Ba2IrO4 [I4/mmm], nitrogen incorporated on the oxygen sublattice (next to 1 Ir), 1-in-20 replacement / DFT-r2SCAN / substitution energy E_sub: 4.18 eV